GGA-PBEsol gives a neutral Ga vacancy (next to 2 As and 2 P) in Ga2AlP2As [Cm] (36-atom cell) an average outward displacement of the defect's nearest neighbors of -0.215 Å and a largest host-atom relaxation distance of 0.281 Å.

GGA-PBEsol predicts that In3GaP4 [R3m] has a unit-cell parameter a of 4.080 Å and a lattice parameter c of 40.07 Å.

PW91 gives a thortveitite-type In<sub>2</sub>Si<sub>2</sub>O<sub>7</sub>(110) slab (15.6 Å film) (remark: doubtful: it includes the strain energy of another functional's geometry) a surface energy γ of 0.8 J/m².

SevenNet-0 (machine-learned potential) predicts that the (010) surface of Zn2SiO4 [Pbam] (9.4 Å film) has a surface energy γ of 0.8 J/m².